| Formula | System | Theory | Remark | Initial-state In 1s binding energy relative to the average for indium in the defect-free film [eV] | Initial-state ΔBE(In 1s) vs. the same atom without the defect [eV] |
|---|---|---|---|---|---|
| InGaZnO4 (amorphous, low density, 5.53 g/cm³) | In atom (bonded to 4 O; to 5 O without the defect; 2.30 Å from the defect) at an O vacancy holding one H (charge +1; as H on metal; the missing O was bonded to 1 In, 1 Ga and 1 Zn; nearest metals Ga at 1.7 Å, Zn at 2.0 Å, In at 2.3 Å, Ga at 2.8 Å and Ga at 3.3 Å) | DFT-r2SCAN | not checked against measurements; a learned potential made the glass; includes a lasting rearrangement of the glass; without the cell's charged background, about 0.2 eV higher per unit of positive charge; with the core hole its sign may differ | 0.86 | 0.62 |